First-principles data

Crystal & Space group & Case & Method & Surface energy [J/m^2] \\
\hline
orthorhombic RuCo & Pmma & (101) slab, Co termination above Ru & DFT (r2SCAN) & 2.67 \\
orthorhombic germanium diphosphide (GeP₂) & Pbam & (010) slab, P termination above P and P & r²SCAN+rVV10 & 0.18 \\
monoclinic CrMnF₄ & P2₁/c & (001) slab, F termination above F and MnCr & r²SCAN+U & 0.41 \\
kotoite-type trinickel diborate & - & (001) slab, Ni termination above 2 O & r²SCAN+U & 1.28 \\
hexagonal InAuLa & P-62m & (10-10) slab, La termination above Au & DFT (r2SCAN) & 1.09 \\
B2 CuSc & Pm-3m & (111) slab, a half layer of Cu termination above Sc & DFT (r2SCAN) & 1.55 \\
modderite (cobalt monoarsenide) & - & (101) slab, As termination above Co₂As & DFT (r2SCAN) & 1.07 \\
orthorhombic ZnSr₂O₃ & Pnma & (100) slab, O termination above Sr & DFT (r2SCAN) & 1.21 \\
MnSnVF6 & P-31c & (10-10) surface, ending in Mn (out of MnV) over half a plane of F, half a plane of F, V (out of MnV) and Sn2F4 & r²SCAN+U & 0.35 \\
monoclinic C₅H₉Cl₅MoNO₂ & P2₁ & (001) slab, Cl (out of HCl) termination above H (out of HCl) and C & r²SCAN+rVV10 & 0.12 \\
orthorhombic tungstia (WO₃) & P2₁2₁2₁ & (001) slab, O termination above WO₂ & DFT (r2SCAN) & 0.43 \\
monoclinic Re₃S₄Br & P2₁/c & (001) slab, S termination above ReS₂ & DFT (r2SCAN) & 0.26 \\
tetragonal NiCoSi₄ & P4/mmm & (101) slab, 2 Si termination above CoNi & DFT (r2SCAN) & 1.48 \\
hexagonal Mn₃Ti₃SiAs₂ & P-62m & (10-10) slab, Ti termination above As & DFT (r2SCAN) & 1.63 \\
orthorhombic SnCa & Cmcm & (110) slab, Ca termination above Sn & DFT (r2SCAN) & 0.83 \\
cubic cobaltous fluoride (CoF₂) & Fm-3m & (331) slab, F termination above Co & r²SCAN+U & 0.66 \\
tetragonal ZnPd₃Zr₈ & P4/mmm & (001) slab, a half layer of Pd termination above Zr, Zr, Pd, Zr, Zr and Zn & DFT (r2SCAN) & 1.67 \\
cubic NbHf₃O & Pm-3m & (110) slab, a half layer of Hf termination above HfNbO & DFT (r2SCAN) & 2.14 \\
Sr2PbO4-type manganese(II) orthogermanate & - & (010) slab, O termination above Mn & r²SCAN+U & 1.14 \\
rock-salt neodymium monophosphide & - & (110) slab, NdP termination above NdP & DFT (r2SCAN) & 1.45 \\
monoclinic Hf₅S₈ & C2/m & (20-1) slab, a half layer of Hf termination above 4 S & DFT (r2SCAN) & 0.67 \\
orthorhombic GaCo₅Y₅ & Cmcm & (011) slab, Co termination above Y, Y, YCo₂, Y and YCo₂ & DFT (r2SCAN) & 1.18 \\
M-type lutetium orthotantalate & C2/c & (11-1) slab, O termination above Lu & DFT (r2SCAN) & 1.39 \\
triclinic CrCa₂N₃ & P-1 & (110) slab, Ca termination above N & DFT (r2SCAN) & 1.01 \\
cubic InAgCuY & F-43m & (100) slab, a half layer of CuAg termination above YIn & DFT (r2SCAN) & 1.31 \\
orthorhombic Al₄BaS₇ & Pmn2₁ & (100) slab, a half layer of BaS termination above AlS₂ & DFT (r2SCAN) & 0.65 \\
monoclinic Co₂K₆O₇ & P2₁/c & (001) slab, O termination above K and CoO & r²SCAN+U & 0.53 \\
LiTiO(PO4) & Pnma & (001) surface, ending in half a plane of O over Ti, O, P, O, Li2O2, O, P, O, Ti and 4 O & DFT (r2SCAN) & 0.68 \\
GdRh2 & Fd-3m & (100) surface, ending in half a plane of Rh over Gd & DFT (r2SCAN) & 1.92 \\
orthorhombic Fe₂Y₂Ba₄O₁₁ & Pmc2₁ & (110) slab, O termination above 2 O & r²SCAN+U & 1.02 \\
half-Heusler SnAuY & F-43m & (100) slab, a half layer of Au termination above YSn & DFT (r2SCAN) & 1.20 \\
tetragonal Pt₂Co & I4/mmm & (103) slab, Pt2Co termination above Pt2Co & DFT (r2SCAN) & 1.81 \\